First-principles data

When the (110) surface of tetragonal SrSi$_{2}$ in I4$_{1}$/amd, no. 141 (4.6 Å film) is calculated with vdW-DF-cx, the density of states within about 0.2 eV of the Fermi level is 0.334 states/eV per atom.

When the (11-20) surface of hcp Y in P63/mmc (9.0 Å film) is calculated with rev-vdW-DF2, the density of states within about 0.2 eV of the Fermi level is 1.940 states/eV per atom.

We ran PBEsol on the (110) surface of ZrTi2N3 in I4/mmm (8.7 Å film) and found that its density of states within about 0.2 eV of the Fermi level is 0.498 states/eV per atom.

When a two-dimensional (2D) nanosheet of monoclinic NbZrS$_{2}$Te$_{2}$ in P2/m, no. 10 (1 layer) is calculated with LDA (remark: doubtful: the k-mesh, or the interpolation on it, may be too coarse), the density of states within about 0.2 eV of the Fermi level is 0.638 states/eV per atom.

When a (101)-oriented slab of Th$_{2}$Cu (about 9 Å thick) is calculated with PBEsol, the density of states within about 0.2 eV of the Fermi level is 1.359 states/eV per atom.

We ran PBE on the (11-20) surface of rhombohedral HfTaC$_{2}$ in R-3m, no. 166 (4.8 Å film) (remark: doubtful) and found that its density of states within about 0.2 eV of the Fermi level is 0.479 states/eV per atom.

When a (101)-oriented slab of Th$_{2}$Al (about 11 Å thick) is calculated with optB86b-vdW, the density of states within about 0.2 eV of the Fermi level is 1.269 states/eV per atom.

When orthorhombic CoB in Pnma, no. 62 is calculated with AM05 (remark: doubtful), the density of states within about 0.2 eV of the Fermi level is 0.180 states/eV per atom.

We ran r²SCAN on the (10-10) surface of rhombohedral TiVC$_{2}$ in R-3m, no. 166 (5.2 Å film) and found that its density of states within about 0.2 eV of the Fermi level is 0.512 states/eV per atom.

We ran PBEsol on the (110) surface of tetragonal Y$_{2}$PtZn in P4/mmm, no. 123 (12.6 Å film) and found that its density of states within about 0.2 eV of the Fermi level is 0.688 states/eV per atom.

We ran WC on the (001) surface of Ni (8.7 Å film) and found that its density of states within about 0.2 eV of the Fermi level is 1.663 states/eV per atom, its spin polarisation near the Fermi level is -78.75 % and its largest spin moment on one atom is 0.748 μB.

When the (100) surface of orthorhombic WCrSi$_{4}$ in Cmmm, no. 65 (4.5 Å film) is calculated with PBE (remark: doubtful), the density of states within about 0.2 eV of the Fermi level is 0.841 states/eV per atom.

We ran PBEsol on the (100) surface of orthorhombic Nb$_{2}$CN in Imm2, no. 44 (7.6 Å film) and found that its density of states within about 0.2 eV of the Fermi level is 0.728 states/eV per atom.

We ran PBEsol on the (110) surface of CsCl-type YRh (9.6 Å film) and found that its density of states within about 0.2 eV of the Fermi level is 0.613 states/eV per atom.

When the (100) surface of CoAuSi2 in Pmn21 (5.2 Å film) is calculated with PBEsol, the density of states within about 0.2 eV of the Fermi level is 0.476 states/eV per atom.

We ran PBEsol on orthorhombic TiSe in Pnma, no. 62 and found that its density of states within about 0.2 eV of the Fermi level is 0.537 states/eV per atom.